Simulation summary

At the r²SCAN level, gallium trichloride (GaCl<sub>3</sub>) in #12 shows an electron DOS mass of 0.68 m_e, a density of states effective mass of holes m<sub>dh</sub> of 8.91 m_e, a minimum energy separation to the next conduction band for states near the CBM of 0.22 eV, an effective electron mass m<sub>n</sub>* in the direction of lowest mass of 0.63 m_e, an electron effective mass in the heaviest direction of 0.76 m_e and an absolute CBM offset between spin channels of 0.00 eV.

At the r²SCAN level, YCu2ScO4 in R-3m shows an electron DOS mass of 2.02 m_e, a density of states effective mass of holes m<sub>dh</sub> of 15.56 m_e, a ⟨m<sub>h</sub>*⟩ (r²SCAN) of 2.90 m_e, a minimum energy separation to the next conduction band for states near the CBM of 0.68 eV, an effective electron mass m<sub>n</sub>* in the direction of lowest mass of 0.78 m_e and an electron effective mass in the heaviest direction of 1.04 m_e.

According to r2SCAN+rVV10, aluminum arsenate (AlAsO<sub>4</sub>) in #148 has an electron DOS mass of 0.46 m_e, a density of states effective mass of holes m<sub>dh</sub> of 11.49 m_e, a minimum energy separation to the next conduction band for states near the CBM of 1.80 eV, an effective electron mass m<sub>n</sub>* in the direction of lowest mass of 0.45 m_e, an electron effective mass in the heaviest direction of 0.53 m_e and an absolute CBM offset between spin channels of 0.00 eV.

At the a calculation of effective masses (r2SCAN on HSE06's structure, without spin-orbit coupling) level, BaCaHfO4 in Pnma shows an electron DOS mass of 0.61 m_e, a density of states effective mass of holes m<sub>dh</sub> of 6.68 m_e, an average hole effective mass of 4.61 m_e, a minimum energy separation to the next conduction band for states near the CBM of 0.00 eV, an effective electron mass m<sub>n</sub>* in the direction of lowest mass of 0.49 m_e and an electron effective mass in the heaviest direction of 0.93 m_e.

At the r2SCAN+rVV10 level, GaHg<sub>3</sub>F<sub>6</sub> in #166 shows an electron DOS mass of 0.65 m_e, a density of states effective mass of holes m<sub>dh</sub> of 5.58 m_e, a minimum energy separation to the next conduction band for states near the CBM of 0.36 eV, an effective electron mass m<sub>n</sub>* in the direction of lowest mass of 0.35 m_e, an electron effective mass in the heaviest direction of 0.91 m_e and an absolute CBM offset between spin channels of 0.00 eV.

At the r2SCAN+rVV10 level, Al4Ge3Sb4SiO24 in Pmm2 shows an electron DOS mass of 0.34 m_e, a density of states effective mass of holes m<sub>dh</sub> of 1.39 m_e, a minimum energy separation to the next conduction band for states near the CBM of 1.50 eV, an effective electron mass m<sub>n</sub>* in the direction of lowest mass of 0.32 m_e, an electron effective mass in the heaviest direction of 0.36 m_e and an absolute CBM offset between spin channels of 0.00 eV.

At the r2SCAN+rVV10, without spin-orbit coupling, at 300 K level, GaNaSe<sub>2</sub> in #33 shows an electron DOS mass of 0.24 m_e and a density of states effective mass of holes m<sub>dh</sub> of 1.42 m_e.

According to r2SCAN+rVV10, without spin-orbit coupling, at 300 K, AsS<sub>3</sub> in #199 has an electron DOS mass of 6.99 m_e and a density of states effective mass of holes m<sub>dh</sub> of 5.32 m_e.

According to r2SCAN+rVV10, dysprosium aluminate (DyAlO<sub>3</sub>) in #62 has an electron DOS mass of 2.92 m_e, a density of states effective mass of holes m<sub>dh</sub> of 3.67 m_e, a minimum energy separation to the next conduction band for states near the CBM of 0.17 eV, an effective electron mass m<sub>n</sub>* in the direction of lowest mass of 0.95 m_e, an electron effective mass in the heaviest direction of 4.25 m_e and an absolute CBM offset between spin channels of 0.00 eV.

When SrO (Fm-3m) is measured, the electron mass is 0.77 m_e (polaron, Hall mobility). According to a calculation of effective masses (r2SCAN on HSE06's structure, without spin-orbit coupling), SrO in P63/mmc has an electron DOS mass of 1.38 m_e, a density of states effective mass of holes m<sub>dh</sub> of 4.89 m_e, an average hole effective mass of 4.36 m_e, a minimum energy separation to the next conduction band for states near the CBM of 0.00 eV, an effective electron mass m<sub>n</sub>* in the direction of lowest mass of 0.58 m_e and an electron effective mass in the heaviest direction of 0.71 m_e.

At the r²SCAN level, SnSrF<sub>6</sub> in #163 shows an electron DOS mass of 0.73 m_e, a density of states effective mass of holes m<sub>dh</sub> of 49.65 m_e, a minimum energy separation to the next conduction band for states near the CBM of 0.70 eV, an effective electron mass m<sub>n</sub>* in the direction of lowest mass of 0.72 m_e, an electron effective mass in the heaviest direction of 0.76 m_e and an absolute CBM offset between spin channels of 0.00 eV.

According to r2SCAN+rVV10, lithium tellurate (Li<sub>2</sub>TeO<sub>4</sub>) in #60 has an electron DOS mass of 0.63 m_e, a density of states effective mass of holes m<sub>dh</sub> of 3.48 m_e, a minimum energy separation to the next conduction band for states near the CBM of 0.72 eV, an effective electron mass m<sub>n</sub>* in the direction of lowest mass of 0.53 m_e, an electron effective mass in the heaviest direction of 0.96 m_e and an absolute CBM offset between spin channels of 0.00 eV.

At the r2SCAN+rVV10 level, CaAs<sub>2</sub>O<sub>6</sub> in #162 shows an electron DOS mass of 0.48 m_e, a density of states effective mass of holes m<sub>dh</sub> of 17.35 m_e, a minimum energy separation to the next conduction band for states near the CBM of 1.61 eV, an effective electron mass m<sub>n</sub>* in the direction of lowest mass of 0.43 m_e, an electron effective mass in the heaviest direction of 0.66 m_e and an absolute CBM offset between spin channels of 0.00 eV.

According to r2SCAN, without spin-orbit coupling, at 300 K, CuAg<sub>2</sub>PO<sub>4</sub> in #1 has an electron DOS mass of 1.13 m_e and a density of states effective mass of holes m<sub>dh</sub> of 5.05 m_e.

According to r²SCAN, Pb<sub>3</sub>O<sub>4</sub>H<sub>2</sub> in #114 has an electron DOS mass of 3.26 m_e, a density of states effective mass of holes m<sub>dh</sub> of 5.36 m_e, a ⟨m<sub>h</sub>*⟩ (r²SCAN) of 2.18 m_e, a minimum energy separation to the next conduction band for states near the CBM of 0.00 eV, an effective electron mass m<sub>n</sub>* in the direction of lowest mass of 1.38 m_e and an electron effective mass in the heaviest direction of 1.42 m_e.

At the r2SCAN+rVV10 level, MnSe in P63mc shows an electron DOS mass of 3.16 m_e, a density of states effective mass of holes m<sub>dh</sub> of 3.69 m_e, a minimum energy separation to the next conduction band for states near the CBM of 0.00 eV, an effective electron mass m<sub>n</sub>* in the direction of lowest mass of 2.06 m_e, an electron effective mass in the heaviest direction of 2.12 m_e and an absolute CBM offset between spin channels of 0.00 eV.